compound	system	functional	remark	result
reaction IrBr4(g) → IrBr3(g) + Br(g)	-	B2GP-PLYP-D3(BJ)//ωB97X-D3(BJ)	not checked against measurements; a ground state's spin is unsure	ΔE_diss(0 K) 2.03 eV
electron-impact cracking of LaCl2 gas to LaCl⁺ + Cl + 2e⁻	-	ωB97M-V//ωB97X-D3(BJ)	not checked against measurements	thermodynamic threshold (T = 0 K) 10.80 eV
fluorine substituting for oxygen in amorphous gallium zinc oxide with Ga:Zn = 2:1	O site, d(O–Ga) = 1.80, 1.84 Å and d(O–Zn) = 2.13 Å in the pristine structure, EF = E_CBM, chemical potentials from ½F2 and ½O2	HSE06	a learned potential made the glass; not checked against measurements; one site in one model	energy required to form the defect in charge state +1 -0.41 eV
GaN(10-10) surface with one terminal Ga-F bond per top-layer Ga and one terminal N-H bond per top-layer N	etch step *NH + HBr(g) → Br (on 1 Ga) + *NH-H (HBr splitting its H-Br bond), 0.99 nm² surface cell	HSE06-D3(BJ)//r2SCAN+rVV10	not checked against measurements	reactant adsorption energy (negative if bound) -0.51 eV; reaction energy from separated reactants to product 0.83 eV
gaseous SiFClBr2	name: dibromochlorofluorosilane	binary-encounter-Bethe (BEB) theory on Hartree-Fock orbitals with an ωB97M-V threshold	not checked against measurements	electron-impact total ionization cross section (TICS) at 12 eV 0.112 Å²; electron-impact total ionization cross section (TICS) at 15 eV 1.50 Å²; electron-impact total ionization cross section (TICS) at 20 eV 4.65 Å²; electron-impact total ionization cross section (TICS) at 30 eV 8.98 Å²; electron-impact total ionization cross section (TICS) at 50 eV 12.5 Å²; electron-impact total ionization cross section (TICS) at 70 eV 13.2 Å²
gas-phase dissociative electron attachment e⁻ + AlBr3(PMe3) → AlBr3⁻ + PMe3	-	B2GP-PLYP-D3(BJ)//ωB97X-D3(BJ)	not checked against measurements	thermodynamic threshold (T = 0 K) 0.19 eV
gaseous ZnEtCl	name: chloro(ethyl)zinc	binary-encounter-Bethe (BEB) theory on Hartree-Fock orbitals with an ωB97M-V threshold	not checked against measurements	rate coefficient for ionization by electron impact (Maxwell–Boltzmann distribution, k_BT_e = 2 eV) 2.2e-16 m³/s; rate coefficient for ionization by electron impact (Maxwell–Boltzmann distribution, k_BT_e = 3 eV) 2e-15 m³/s; rate coefficient for ionization by electron impact (Maxwell–Boltzmann distribution, k_BT_e = 5 eV) 1.4e-14 m³/s; rate coefficient for ionization by electron impact (Maxwell–Boltzmann distribution, k_BT_e = 10 eV) 7.6e-14 m³/s
a-HfO2 slab with 6.7 surface OH per nm²	reaction O-H* + HfCl4 → O-HfCl3* + HCl at a full inhibitor layer of ethanol (bound by EtOH + OH* → C2H5O* + H2O; 5.9 per nm²), less one molecule per cell,, 1.19 nm² supercell	r2SCAN+rVV10	one patch of a glass that a learned potential made	Bader charge of the reacting O atom at the transition state -1.30 e; Bader charge of the reacting H atom at the transition state 0.39 e; Bader charge of the reacting Hf atom at the transition state 2.47 e; Bader charge of the reacting Cl atom at the transition state -0.39 e